DFT results

Ga4PAs2Sb (R3m), Si substituting for As (site 2 of 2), 12.5% Si | DFT-PBEsol | density of states within about 0.4 eV of the Fermi energy 0.086 states/eV per atom
rhombohedral IrCo2CuAl4 (R-3m), Fe substituting for Cu (Fe(Cu)), 1 of 4 replaced | DFT (r2SCAN) | density of states within about 0.4 eV of the Fermi energy 0.402 states/eV per atom